Computed values

face-centered cubic Ir(111) coated with a thin melt-quenched TaN film (surface cell of 102 Å², layer of 45 atoms/nm², ensemble average over 2 samples) was studied in DFT (r2SCAN) (remark: a learned potential made the layer), where its mean Ir-Ta bond length between added atoms and the substrate equals 2.87 Å.